Calculated properties

Compound, Symmetry, Case, Theory, Remark, Result, observed
cubic SnTiBa2O6, #225, -, DFT-PBE, -, cell length a 8.202 Å; density ρ 6.467 g/cm^3; average nearest-neighbour interatomic distance 2.191 Å; average distance from Ba to its 12 nearest neighbors 2.900 Å, -
VSr2O4, -, "(001)-oriented slab, ≈13 Å thick, Sr → Ba substitution at the outermost Sr sites", DFT-PBEsol, -, work function φ 1.14 eV, -
β-tin Si, I41/amd, "(110) surface, 8.5 Å film", DFT (LDA), -, work function φ 4.82 eV, "Si (Fd-3m): work function 4.7 eV (single crystal, (110) face, clean reconstructed surface)"
cuprite-type Ag2O(111) surface, -, 8.1 Å thick film, hybrid DFT (HSE06), -, conduction band minimum below the vacuum level 4.15 eV, -
monoclinic ordered TiTaSi1.5Ge0.5, #6, -, DFT (r2SCAN), -, electronic density of states near the Fermi level (within about 0.4 eV) 0.522 states/eV per atom, -
trigonal ordered MgS0.5Se0.5(11-20) surface, #156, 10.3 Å thick film, SCAN, -, ionization potential 6.54 eV, -
orthorhombic W2RuZr3Si3(010) surface, #38, 18.3 Å thick film, DFT (r2SCAN), doubtful: it includes the strain energy of another functional's geometry, surface energy 2.76 J/m², -
rhombohedral Bi2MnTe4, #166, "two-dimensional (2D) nanosheet, number of layers: 2", SevenNet-l3i5+D3(BJ) (machine-learned potential), -, cleavage energy 0.46 J/m², -
rhombohedral CdPb3S4(11-20) surface, #166, 8.2 Å thick film, DFT-PBEsol, -, ionization potential 4.85 eV, -
orthorhombic PdPtGeSi, #26, -, DFT-PBEsol, -, electronic density of states near the Fermi level (within about 0.2 eV) 0.244 states/eV per atom, -
rhombohedral ZnGaInO4, #160, "neutral vacant oxygen site (next to 3 In and 1 Zn), 28-atom host supercell, chemical potentials taken from the elemental phases", SevenNet-l3i5 (machine-learned potential), -, defect formation enthalpy ΔHf 4.44 eV, -
orthorhombic TaTiBa2O6, #65, -, DFT-PBEsol, -, cell length a 8.065 Å; b 8.070 Å; unit-cell parameter c 4.035 Å, -